Simulation summary

* costibite CoSbS (Pmn21), Bi substituting for Sb, 1 in 8: r²SCAN+rVV10 density of states N(E) averaged over approximately E$_{F}$ ± 0.4 eV 0.177 states/eV per atom